Computed values

formula  symmetry  functional  theoretical band gap [eV]  experiment
BaH2S2  R-3m  HSE06  4.1  -
Hf2Ta5Pd  P4/mmm  r²SCAN  0.0  -
rock-salt vanadium(IV) carbide  Fm-3m  r²SCAN  0.0  band gap = 0 eV (NaCl type, a metal, no gap)
Ga2Se5  P21  HSE06  1.9  -